Computed values

- Si: the Si(001) surface with 2 Ge and 3 H added, structure a3470f: PBEsol energy relative to the starting structure 0.84 eV
- HfO2: polar orthorhombic HfO2 with 1 O and 2 Ti added, and 2 Hf removed, in charge state −2, structure 93fdd1: PBEsol energy relative to the starting structure -0.32 eV